DFT results

Crystal  Case  Functional  Remark  Result
SiCl<sub>2</sub>(ads) on the mixed Ni–Si termination of NiSi(010) (unit cell edges b < a < c)  -  rev-vdW-DF2  -  shortest Cl–Ni bond length between adsorbate and surface 2.46 Å; minimum Si-Si bond length between adsorbate and surface 2.33 Å; max. Cl-Si bond length (adsorbate) 2.16 Å
AlCl3/NiO(100), clean surface  non-dissociative adsorption, θ = 0.73 nm⁻²  r²SCAN+rVV10  no Hubbard U  shortest bond from adsorbate Cl to surface Ni 2.45 Å; shortest bond from adsorbate Al to surface O 1.78 Å; maximum change in Al–Cl bond length upon adsorption 0.091 Å